Computed values

Task: estimate the DFT (PBEsol) result for Ga4AgCuPt2 (#6).
Answer: average nearest-neighbor distance at the 10-coordinate Cu site 2.721 Å

Q: What does r2SCAN meta-GGA give for Zn3STe2 (#24)?
A: The volume per atom is 23.1 Å3/atom.

Task: estimate the PET-OMat-S (machine-learned potential) result for NiPdCo2Ru4 (#38).
Answer: E_f 0.18 eV/atom

Q: What does MACE-MPA-0 (machine-learned potential) give for ReUB3 (#194) ([11-20] axis strained uniaxially by +1.6%)?
A: The strain energy per atom is 4.297 meV atom⁻¹ and the axial stress under uniaxial loading (tensile positive) is 7.484 GPa.

Q: What does r2SCAN+D3(BJ) give for C2H9N4Te4P (Cc) (at 2.5 GPa)?
A: The calculated density is 3.649 g/cc, the average nearest-neighbour interatomic distance is 1.350 Å, the shortest P–neighbor distance in the first coordination shell is 1.417 Å, the longest P–X distance (X = first-shell neighbor) is 1.417 Å and the ΔV/V is -13.41 %.

Task: estimate the DFT (PBEsol) result for GaZn2Au8 (#12).
Answer: mean density of states in a window of roughly ±0.4 eV centred on E_F 0.280 states/eV per atom

Task: estimate the HSE06 hybrid DFT result for BaNiF6 (R-3m) (+3% biaxial strain in the (0001) plane).
Answer: calculated minimum vertical band gap 4.035 eV, m_h* (harmonic average over directions) 3.922 m_e, strain energy per atom 5.129 meV atom⁻¹ and half-trace of the in-plane stress tensor (compression negative) 2.194 GPa

Task: estimate the DFT (PBEsol) result for Zr3CN2 (P63/mmc).
Answer: mean density of states in a window of roughly ±0.4 eV centred on E_F 0.259 states/eV per atom and relative energy E_rel (reference: P-6m2 ordering) -4.220 meV atom⁻¹

Q: What does PET-OMat-S (machine-learned potential) give for In4CdP4S (#160) (under biaxial strain of +2% in the (0001) plane)?
A: The volume per atom is 27.2 Å3/atom.

Q: What does r2SCAN meta-GGA give for AgPt5 (#65)?
A: The volume per atom is 15.6 Å3/atom.

Q: What does DFT (PBEsol) give for Zn4Al6Sr (#187)?
A: The B_0 is 70 GPa.

Q: What does DFT (PBEsol) give for CoF3 (#221)?
A: The mean density of states in a window of roughly ±0.2 eV centred on E_F is 1.091 states/eV per atom, the avg. Fermi velocity v_F is 2.032 10⁵ m/s, the spin polarization near E_F is -73.32 %, the isotropic shear modulus μ (Hill approximation) is 49.71 GPa, the aggregate Young's modulus Y (VRH) is 125.5 GPa and the elastic stiffness constant C11 is 219.5 GPa.